Calculated properties

r²SCAN+rVV10 run on RuAl (110) on top of tungsten carbide-structured MoC (101̄1) finished: work of separation = 4.10 J/m^2, Wad (capped at 2γ_metal) = 4.10 J/m^2, Young's contact angle = 58.8 degrees, interfacial distance = 2.11 Å
r²SCAN+rVV10 with HSE06 band edges run on 2D heterostructure LaOCl/ZrSeS finished: conduction-band edge of LaOCl above that of ZrSeS = 2.74 eV
r²SCAN+rVV10 with HSE06 band edges run on Ba₃In₂O₆ (001)/orthorhombic perovskite BaTiO₃ (100) junction finished: valence-band edge of Ba₃In₂O₆ above that of BaTiO₃ = 0.601 eV, conduction-band edge of Ba₃In₂O₆ above that of BaTiO₃ = -0.799 eV
r²SCAN+rVV10 run on SnO (001) covered by ErNiSb (100) finished: work of separation = 1.06 J/m^2, closest atomic contact across the interface = 2.51 Å, interface dipole potential step ΔV = -0.280 eV
r²SCAN+rVV10 run on ScNiSb (110) covered by Li₂Se (110), coincidence cell 2 finished: work of separation = 0.856 J/m^2, closest atomic contact across the interface = 2.54 Å, interface dipole potential step ΔV = -0.781 eV
r²SCAN+rVV10 with HSE06 band edges run on MoO₃ (100)/LaN (100) junction finished: valence-band edge of MoO₃ above that of LaN = -2.03 eV, conduction-band edge of MoO₃ above that of LaN = 0.535 eV
r²SCAN+rVV10 run on Ru (0001) covered by NbSi₂ (101̄1), coincidence cell 2 finished: work of separation = 4.34 J/m^2, closest atomic contact across the interface = 2.31 Å, contact potential difference Φ(NbSi₂) − Φ(Ru) = -0.616 eV
r²SCAN+rVV10 run on Ca2NI (space group P63/mmc) finished: net spin moment = 0.00 Bohr magnetons per atom
r²SCAN+rVV10 run on Au (111) covered by Mo₃Si (100) finished: work of separation = 3.12 J/m^2, closest atomic contact across the interface = 2.50 Å, contact potential difference Φ(Mo₃Si) − Φ(Au) = -1.15 eV
a dielectric-dependent hybrid with spin–orbit coupling run on β-Al0.5In0.25Ga1.25O3/β-Ga2O3 on β-Ga2O3(010) (remark: this method failed a lab check: barrier for holes) finished: valence-band edge of β-Al₀.₅In₀.₂₅Ga₁.₂₅O₃ above that of β-Ga₂O₃ = 0.0993 eV
r²SCAN+rVV10 run on Ag₂MoO₄ (110) covered by TaB (010) finished: closest atomic contact across the interface = 1.94 Å, interface dipole potential step ΔV = -0.284 eV
r²SCAN+rVV10 with HSE06 band edges run on Ca₂Ta₂O₇ (100)/CaWO₄ (001) junction finished: valence-band edge of Ca₂Ta₂O₇ above that of CaWO₄ = 1.35 eV, conduction-band edge of Ca₂Ta₂O₇ above that of CaWO₄ = -0.523 eV